Crystal	Symmetry	Functional	Remark	Highest optical phonon frequency at Γ [cm⁻¹]
Ga2MgN4Sn	I-42m, No. 121	PET-OMAD-S (machine-learned potential)	without LO-TO splitting	641